Computed values

- silicon (100) surface in the 2×1 reconstruction with one fluorine atom at each end of every dimer, etch step Cl2(g) → Cl (on a further Si) + Cl (on a further Si), with the surface's Si-Si parted (the first reaction of Cl2 near the Si-Si back bond of (*Si)SiF3; once the site has reacted with 2 F2), 1.18 nm² cell: transition-state theory on HSE06-D3(BJ)//r2SCAN+rVV10 (remark: r2SCAN+rVV10 missed its lab check on barriers; a lower path may exist; another bond may react more easily) log10 of the forward rate per vacant site (s⁻¹) from the gas at a reactant partial pressure of 1 Torr and 25 °C -5.1, log10 of the forward rate per vacant site (s⁻¹) from the gas at a reactant partial pressure of 1 Torr and 250 °C -1.9, log10 of the forward rate per vacant site (s⁻¹) from the gas at a reactant partial pressure of 1 Torr and 600 °C 0.0, log₁₀[k(25 °C)/s⁻¹] for reaction from the adsorbed complex 1.2, log₁₀[k(250 °C)/s⁻¹] for reaction from the adsorbed complex 5.7
- NbBr adsorbed on Si-terminated NbSi2(10-12): rev-vdW-DF2 net atoms-in-molecules (AIM) charge of the adsorbate 0.49 e, ΔΦ (after minus before adsorption) at one adsorbate per 1.53 nm² 0.16 eV, highest harmonic vibrational frequency of the adsorbate 296 cm⁻¹
- amorphous HfO2 with 6.7 OH/nm², phenylphosphonic acid adsorbed, 1.19 nm² cell, gas at 10 Pa: transition-state theory on r2SCAN+rVV10 (remark: not checked against measurements; one patch of a glass that a learned potential made) log10 θ_mol,eq (fractional, non-reactive) at 250 °C 0.0
- hydrogen adatom on bare amorphous Al2O3, coverage 0.90 per nm²: rev-vdW-DF2//r2SCAN+rVV10 (remark: not checked against measurements; a self-trapped state could be lower; the gap nearly closes, so it's sensitive to the cell and method; one small patch, and a learned potential made the glass) energy of adsorption, negative when adsorption is favorable -1.24 eV, adsorption energy per half H2 molecule consumed, free H2 as reference 1.19 eV
- 4H-SiC [P6_3mc], substitutional W impurity at the Si site, 4H polytype, quasi-cubic (k) Si site, neutral, 2 unpaired electrons, averaged over directions: PBEsol (partly with r2SCAN force constants) + T-matrix and Boltzmann transport (remark: the same calculation in r2SCAN missed its lab check; leaves out scattering by the defect's spin or reorientation; from a small supercell, whose images affect the defect strongly) threshold defect concentration (10% decrease in lattice thermal conductivity κ_lat, 300 K) 9.5e+17 cm⁻³, threshold defect concentration (50% decrease in lattice thermal conductivity κ_lat, 300 K) 2.8e+19 cm⁻³
- wurtzite GaN, (0001) film at 0% biaxial strain: r2SCAN+rVV10 (remark: not checked against measurements) thickness-extensional coupling factor squared, k_t² 1.6 %
- bilayer of WSSe (Se-W-S from the bottom) on MoSSe (S-Mo-Se from the bottom) in AbA CaC stacking, sites lettered from the bottom, anions in capitals, strained to a common lattice: HSE06-D3(BJ) on r2SCAN+rVV10 geometries (remark: not checked against measurements) potential step (top vacuum minus bottom vacuum) 94.1 mV
- N-decorated O vacancy near the interface of amorphous HfO2 on amorphous In2O3, 5.4 Å into the amorphous HfO2 from interface 1: HISS (remark: one site in one model; a nearby site is lower; a lower state of another sort isn't counted; a lower structure may be missing; the defect moves or rebonds away from this site; an unsure charge correction; not checked against measurements) binding energy of N relative to a free N atom (positive if bound), Fermi level at the VBM of amorphous In2O3 7.36 eV, binding energy with respect to atomic N (positive = exothermic binding) at EF = EV + Eg/2 of amorphous In2O3 4.40 eV
- β-Si3N4, substitutional Ta impurity at the Si site, charge +1, no free-carrier scattering, averaged over directions: r2SCAN + T-matrix and Boltzmann transport (remark: this method missed its lab check on dopants that give free carriers; the defect's scattering is probably a little low; this method makes the pure crystal's conductivity far too high) phononic thermal conductivity at 300 K with 1 × 10¹⁷ defects per cubic centimeter 203 W m⁻¹ K⁻¹, lattice thermal conductivity at 300 K for a defect concentration of 1 × 10¹⁸ cm⁻³ 190 W m⁻¹ K⁻¹, κL at 300 K with 1 × 10¹⁹ defects/cm³ 138 W m⁻¹ K⁻¹, 300 K lattice thermal conductivity at a defect density of 1E20 cm-3 59.7 W m⁻¹ K⁻¹
- amorphous InGaZnO_x (In/Ga/Zn molar ratio 2/1/1), Zn atom (bonded to 4 O; 2.68 Å from the defect) at interstitial H (charge -1; as a hydroxyl; nearest metals Ga at 2.3 Å, Ga at 2.4 Å, Zn at 2.6 Å, Zn at 2.6 Å and Zn at 2.6 Å): HSE06 on r2SCAN geometries (remark: such values missed their lab check; a learned potential made the glass; it may ionize in a larger cell; metals trap two of the electrons, and in HSE06 such forms are almost never as stable as charge +1) zinc-67 quadrupolar coupling C_Q 19.6 MHz
- gas-phase dissociative electron attachment e⁻ + Hf(NMe2)(OEt) → Hf(OEt) + NMe2⁻: B2GP-PLYP-D3(BJ)//ωB97X-D3(BJ) (remark: not checked against measurements) thermochemical threshold at 0 K 3.53 eV
- CHNH/MoSi2(10-11) (hexagonal phase, Si termination): r2SCAN+rVV10//rev-vdW-DF2 (remark: the same calculation in rev-vdW-DF2 missed its lab check) energy of formation from CH4(g), NH3(g) and H2(g) 0.81 eV